Calculated properties

At the r²SCAN level, Er₂Pt₂O₇ (No. 227) (temperature: 300) shows a lattice thermal conductivity along c at 300 K by the Boltzmann equation in r2SCAN of 17.08 W/(m K).

According to linear response in PBEsol, Y4P2Cl3 (P-3m1) has an electron-phonon coupling λ of 0.46.